First-principles data

reaction Si2Cl6* → 2 SiCl3* on Si-terminated CoSi2(111) precovered with 3.4 (Cp) per nm², in-plane cell area 1.49 nm²; rev-vdW-DF2 (remark: the layer rearranges into a higher form than its reference, and a lower one may exist; the search may have missed a lower arrangement of the layer; the barrier may be too low, as DFT didn't follow the whole path; DFT didn't follow the whole path); breaking Si–Si bond length in the transition state 3.04 angstrom; rigid-slab imaginary frequency at the first-order saddle point, given as a positive number 79 1/cm; q_ads(TS), net Bader charge -1.06 e; zero-point energy correction to the forward activation energy -0.05 eV
Si2H6(ads) → 2 SiH3(ads) on Mo(321) with 10.8 preadsorbed F atoms per nm², in-plane cell area 1.11 nm²; rev-vdW-DF2 (remark: the layer rearranges into a higher form than its reference, and a lower one may exist; the barrier may be too low, as DFT didn't follow the whole path); breaking Si–Si bond length in the transition state 3.10 angstrom; rigid-slab imaginary frequency at the first-order saddle point, given as a positive number 81 1/cm; q_ads(TS), net Bader charge -0.41 e; zero-point energy correction to the forward activation energy -0.01 eV
Si2H6* → 2 SiH3* at the Ni/Si-terminated NiSi(111) surface covered beforehand by 1.7 CH2CHCH2 per square nanometre, in-plane cell area 1.16 nm²; rev-vdW-DF2 (remark: the saddle has no imaginary mode on a rigid slab; the surface itself rearranges; an earlier saddle may be higher); breaking Si–Si bond length in the transition state 3.28 angstrom; q_ads(TS), net Bader charge -0.17 e; zero-point energy correction to the forward activation energy 0.00 eV
reaction Si3H8* → SiH3SiH2* + SiH3* on Ni-terminated δ-Ni2Si(100) (axes b < a < c) precovered with 5.7 CO per nm², in-plane cell area 1.05 nm²; rev-vdW-DF2 (remark: the barrier may be too high, as the path starts above the reactants' lowest state); breaking Si–Si bond length in the transition state 3.73 angstrom; rigid-slab imaginary frequency at the first-order saddle point, given as a positive number 84 1/cm; q_ads(TS), net Bader charge 0.20 e; zero-point energy correction to the forward activation energy 0.02 eV